First-principles data

Formula, Case, Functional, Remark, Result
substitutional N at the O site in a-InGaZnO with In:Ga:Zn = 1:3:2, "at an O site originally bonded to Ga at 1.85 Å, In at 2.06 Å, In at 2.12 Å, Zn at 2.47 Å", HISS, "a learned potential made the glass; not checked against measurements, and a related check on crystals missed; one site in one model", "O vacancy filling energy relative to ½N₂ (q = 0 empty, q = -1 filled, EF at the CBM, negative if exothermic) -0.31 eV; O vacancy filling energy relative to ½N₂ (q = +2 empty, q = -1 filled, EF at the CBM, negative if exothermic) -2.33 eV"
substitutional F at the O site in a-InGaZnO with In:Ga:Zn = 2:1:1, "at an O site originally bonded to Zn at 1.91 Å, Zn at 1.95 Å, In at 2.18 Å, In at 2.28 Å", r2SCAN meta-GGA, a learned potential made the glass; not checked against measurements; one site in one model, "O vacancy filling energy relative to ½F₂ (q = 0 empty, q = +1 filled, EF at the CBM, negative if exothermic) -5.05 eV; O vacancy filling energy relative to ½F₂ (q = +2 empty, q = +1 filled, EF at the CBM, negative if exothermic) -4.60 eV"
F on O's site in amorphous In-Ga oxide (In:Ga = 1:1), "at an O site originally bonded to Ga at 1.83 Å, In at 2.11 Å, In at 2.16 Å", r2SCAN meta-GGA, a learned potential made the glass; not checked against measurements; one site in one model, "O vacancy filling energy relative to ½F₂ (q = 0 empty, q = +1 filled, EF at the CBM, negative if exothermic) -4.82 eV; O vacancy filling energy relative to ½F₂ (q = +2 empty, q = +1 filled, EF at the CBM, negative if exothermic) -5.25 eV"
substitutional N at the O site in a-InGaZnO with In:Ga:Zn = 5:1:3, mean over sites, HSE06 (relaxed in HSE06), "a learned potential made the glass; not checked against measurements, and a related check on crystals missed; the sites that gave a value needn't be typical", "O vacancy filling energy relative to ½N₂ (q = +2 empty, q = -1 filled, EF at the CBM, negative if exothermic) 1.17 eV"
Cl_O in low-density a-InGaZnO₄ (4.75 g/cm³), "at an O site originally bonded to Ga at 1.83 Å, Zn at 2.00 Å, In at 2.06 Å", HISS, a learned potential made the glass; not checked against measurements; one site in one model, "O vacancy filling energy relative to ½Cl₂ (q = 0 empty, q = +1 filled, EF at the CBM, negative if exothermic) -2.00 eV; O vacancy filling energy relative to ½Cl₂ (q = +2 empty, q = +1 filled, EF at the CBM, negative if exothermic) -3.26 eV"
single N-for-O substitution in amorphous-phase Ga₂O₃, "at an O site originally bonded to Ga at 1.86 Å, Ga at 1.89 Å, Ga at 1.96 Å", DD-PBE0, "a learned potential made the glass; not checked against measurements, and a related check on crystals missed; one site in one model", "O vacancy filling energy relative to ½N₂ (q = 0 empty, q = -1 filled, EF at the CBM, negative if exothermic) -1.91 eV; O vacancy filling energy relative to ½N₂ (q = +2 empty, q = -1 filled, EF at the CBM, negative if exothermic) -4.20 eV"
substitutional Cl at the O site in a-InGaZnO with In:Ga:Zn = 1:1:4, "at an O site originally bonded to Ga at 1.82 Å, Zn at 1.90 Å, Zn at 1.94 Å", HSE06 hybrid DFT, a learned potential made the glass; not checked against measurements; one site in one model, "O vacancy filling energy relative to ½Cl₂ (q = 0 empty, q = +1 filled, EF at the CBM, negative if exothermic) -1.95 eV; O vacancy filling energy relative to ½Cl₂ (q = +2 empty, q = +1 filled, EF at the CBM, negative if exothermic) -2.58 eV"
substitutional N on the O site in amorphous In-Ga-O (In:Ga = 3:1), "at an O site originally bonded to Ga at 2.01 Å, In at 2.07 Å, In at 2.08 Å, In at 2.28 Å", HSE06 hybrid DFT, "a learned potential made the glass; not checked against measurements, and a related check on crystals missed; one site in one model", "O vacancy filling energy relative to ½N₂ (q = 0 empty, q = -1 filled, EF at the CBM, negative if exothermic) 0.95 eV; O vacancy filling energy relative to ½N₂ (q = +2 empty, q = -1 filled, EF at the CBM, negative if exothermic) 1.55 eV"
substitutional N on the O site in amorphous Ga-Zn-O (Ga:Zn = 1:5), "at an O site originally bonded to Ga at 1.82 Å, Zn at 1.96 Å, Zn at 2.02 Å, Zn at 2.38 Å", DD-PBE0, "a learned potential made the glass; not checked against measurements, and a related check on crystals missed; one site in one model", "O vacancy filling energy relative to ½N₂ (q = 0 empty, q = -1 filled, EF at the CBM, negative if exothermic) -0.38 eV; O vacancy filling energy relative to ½N₂ (q = +2 empty, q = -1 filled, EF at the CBM, negative if exothermic) -2.77 eV"
substitutional Cl at the O site in a-InGaZnO with In:Ga:Zn = 3:2:1, "at an O site originally bonded to Ga at 1.89 Å, Zn at 1.94 Å, In at 2.18 Å, In at 2.49 Å", HSE06 hybrid DFT, a learned potential made the glass; not checked against measurements; one site in one model, "O vacancy filling energy relative to ½Cl₂ (q = 0 empty, q = +1 filled, EF at the CBM, negative if exothermic) -1.89 eV; O vacancy filling energy relative to ½Cl₂ (q = +2 empty, q = +1 filled, EF at the CBM, negative if exothermic) -1.94 eV"
substitutional N at the O site in a-InGaZnO with In:Ga:Zn = 1:1:2, "at an O site originally bonded to Ga at 1.80 Å, Ga at 1.88 Å, Zn at 1.96 Å", DD-PBE0, "a learned potential made the glass; not checked against measurements, and a related check on crystals missed; one site in one model", "O vacancy filling energy relative to ½N₂ (q = 0 empty, q = -1 filled, EF at the CBM, negative if exothermic) -0.88 eV; O vacancy filling energy relative to ½N₂ (q = +2 empty, q = -1 filled, EF at the CBM, negative if exothermic) -1.80 eV"
substitutional N at the O site in a-InGaZnO with In:Ga:Zn = 3:1:1, "at an O site originally bonded to In at 2.10 Å, In at 2.18 Å, In at 2.23 Å, In at 2.40 Å", HISS, "a learned potential made the glass; not checked against measurements, and a related check on crystals missed; one site in one model", "O vacancy filling energy relative to ½N₂ (q = 0 empty, q = -1 filled, EF at the CBM, negative if exothermic) -0.58 eV; O vacancy filling energy relative to ½N₂ (q = +2 empty, q = -1 filled, EF at the CBM, negative if exothermic) -0.77 eV"
F on O's site in amorphous In-Zn oxide (In:Zn = 1:1), "at an O site originally bonded to In at 2.08 Å, In at 2.09 Å, In at 2.26 Å, In at 2.33 Å", HISS, a learned potential made the glass; not checked against measurements; one site in one model, "O vacancy filling energy relative to ½F₂ (q = +2 empty, q = +1 filled, EF at the CBM, negative if exothermic) -4.84 eV"
F on O's site in amorphous In-Zn oxide (In:Zn = 2:1), "at an O site originally bonded to In at 2.05 Å, In at 2.10 Å, In at 2.20 Å, In at 2.34 Å", HISS, a learned potential made the glass; not checked against measurements; one site in one model, "O vacancy filling energy relative to ½F₂ (q = 0 empty, q = +1 filled, EF at the CBM, negative if exothermic) -5.48 eV; O vacancy filling energy relative to ½F₂ (q = +2 empty, q = +1 filled, EF at the CBM, negative if exothermic) -4.15 eV"
substitutional F at the O site in a-InGaZnO with In:Ga:Zn = 4:1:1, "at an O site originally bonded to In at 2.08 Å, In at 2.12 Å, In at 2.13 Å", DD-PBE0, a learned potential made the glass; not checked against measurements; one site in one model, "O vacancy filling energy relative to ½F₂ (q = 0 empty, q = +1 filled, EF at the CBM, negative if exothermic) -4.36 eV; O vacancy filling energy relative to ½F₂ (q = +2 empty, q = +1 filled, EF at the CBM, negative if exothermic) -4.61 eV"
substitutional N on the O site in amorphous In-Zn-O (In:Zn = 1:3), "at an O site originally bonded to Zn at 1.93 Å, Zn at 1.96 Å, In at 2.17 Å, Zn at 2.19 Å", HSE06 (relaxed in HSE06), "a learned potential made the glass; not checked against measurements, and a related check on crystals missed; one site in one model", "O vacancy filling energy relative to ½N₂ (q = 0 empty, q = -1 filled, EF at the CBM, negative if exothermic) 0.16 eV; O vacancy filling energy relative to ½N₂ (q = +2 empty, q = -1 filled, EF at the CBM, negative if exothermic) 0.84 eV"
substitutional F on the O site in amorphous Ga-Zn-O (Ga:Zn = 1:1), "at an O site originally bonded to Ga at 1.83 Å, Zn at 1.97 Å, Zn at 2.07 Å, Zn at 2.31 Å", r2SCAN meta-GGA, a learned potential made the glass; not checked against measurements; one site in one model, "O vacancy filling energy relative to ½F₂ (q = 0 empty, q = +1 filled, EF at the CBM, negative if exothermic) -4.46 eV; O vacancy filling energy relative to ½F₂ (q = +2 empty, q = +1 filled, EF at the CBM, negative if exothermic) -5.86 eV"
Cl on O's site in amorphous In-Ga-Zn oxide (In:Ga:Zn = 10:1:1), "at an O site originally bonded to Ga at 1.86 Å, In at 2.18 Å, In at 2.24 Å, In at 2.28 Å", HSE06 hybrid DFT, a learned potential made the glass; not checked against measurements; one site in one model; includes a lasting rearrangement of the glass, "O vacancy filling energy relative to ½Cl₂ (q = 0 empty, q = +1 filled, EF at the CBM, negative if exothermic) -2.02 eV; O vacancy filling energy relative to ½Cl₂ (q = +2 empty, q = +1 filled, EF at the CBM, negative if exothermic) -1.63 eV"
F on O's site in amorphous In-Ga oxide (In:Ga = 1:5), "at an O site originally bonded to Ga at 1.82 Å, Ga at 1.85 Å, In at 2.13 Å", DD-PBE0, a learned potential made the glass; not checked against measurements; one site in one model, "O vacancy filling energy relative to ½F₂ (q = 0 empty, q = +1 filled, EF at the CBM, negative if exothermic) -3.55 eV; O vacancy filling energy relative to ½F₂ (q = +2 empty, q = +1 filled, EF at the CBM, negative if exothermic) -6.39 eV"
substitutional N at the O site in a-InGaZnO with In:Ga:Zn = 2:3:1, "at an O site originally bonded to Ga at 1.84 Å, Ga at 1.87 Å, In at 2.07 Å", HSE06 (relaxed in HSE06), "a learned potential made the glass; not checked against measurements, and a related check on crystals missed; one site in one model; the glass itself moved as HSE06 relaxed it", "O vacancy filling energy relative to ½N₂ (q = 0 empty, q = -1 filled, EF at the CBM, negative if exothermic) 0.23 eV; O vacancy filling energy relative to ½N₂ (q = +2 empty, q = -1 filled, EF at the CBM, negative if exothermic) -1.47 eV"
substitutional N at the O site in a-InGaZnO with In:Ga:Zn = 4:2:3, mean over sites, HSE06 hybrid DFT, "a learned potential made the glass; not checked against measurements, and a related check on crystals missed", "O vacancy filling energy relative to ½N₂ (q = 0 empty, q = -1 filled, EF at the CBM, negative if exothermic) 0.46 eV"
substitutional F on the O site in amorphous In-Zn-O (In:Zn = 1:2), "at an O site originally bonded to Zn at 1.86 Å, Zn at 1.90 Å, Zn at 1.90 Å", DD-PBE0, a learned potential made the glass; not checked against measurements; one site in one model, "O vacancy filling energy relative to ½F₂ (q = 0 empty, q = +1 filled, EF at the CBM, negative if exothermic) -3.90 eV; O vacancy filling energy relative to ½F₂ (q = +2 empty, q = +1 filled, EF at the CBM, negative if exothermic) -4.92 eV"